DFT results

DFT-HSE06 gives Ba3 In1 Sb4 Y1 in P2<sub>1</sub>2<sub>1</sub>2<sub>1</sub>, No. 19 a calculated bandgap of 1.5 eV.